Calculated properties

ωB97M-V/C-PCM//B3LYP-D4 run on NH3-facilitated water attack on cluster-modeled SiGe (GeH2(SiH3)-SiH3) with Ge-Si bond rupture in an aqueous medium, microsolvated by 3 additional H2O, c(etchant) = 1 mol/L, direct path without an adduct (remark: this method missed its lab check) finished: Gibbs energy change ΔG for forming the prereaction complex from the separated reactants at 25 °C = 36.7 kJ/mol, ΔG of the intermediate vs. separated reactants (bond broken, new group bound to the center, 25 °C) = 145.9 kJ/mol, Gibbs free energy of the second transition state (H transfer) relative to the separated reactants at 25 °C = 155.6 kJ/mol, G(product complex) − G(separated reactants) at 25 °C = 41.0 kJ/mol